DFT results

Formula, Symmetry, Theory, Interband ε2 averaged over 800–2500 nm
Al4RhGe, No. 141, r2SCAN, 12